DFT results

Q: What does r2SCAN-D4//ωB97X-D3(BJ) give for gaseous W(NH2)2⁺ (quartet, cation of: diamidotungsten) (remark: the doublet is spin-contaminated, so the true gap may differ much)?
A: The E_elec(S = 1/2) − E_elec(S = 3/2) is 0.34 eV.

Q: What does r2SCAN+rVV10 give for SiMe3Cl adsorbed on hydroxylated bixbyite Y2O3(111), with 3.1 bridging OH per nm² (coverage 0.52 per nm², intact) (remark: at best metastable, as a reacted form is lower in r2SCAN+rVV10)?
A: The shortest Cl-Y bond length between adsorbate and surface is 3.12 Å and the largest change in d(Si–Cl) from the free to the adsorbed molecule is 0.044 Å.

Q: What does r2SCAN-D4//ωB97X-D3(BJ) give for the process MoOClBr(g) + e⁻ → MoClBr(g) + O⁺(g) + 2e⁻ (remark: not checked against measurements)?
A: The thermodynamic threshold (T = 0 K) is 20.45 eV.

Task: estimate the r2SCAN+rVV10 result for one H2O molecule in amorphous organosilicate dielectric (SiCOH) averaging 0.33 methyl groups per silicon atom (simulated as Si30C10O55H30) (at the minimum-energy site of one simulation cell, centre 2.73 Å from the closest atom of the guest-free glass, closest contact H···O = 2.15 Å) (remark: not checked against measurements; the glass is a bond-switching model).
Answer: incorporation energy E_inc (free-gas reference, negative means bound) -0.55 eV and zero-point vibrational energy (ZPVE) correction to the solution energy 0.08 eV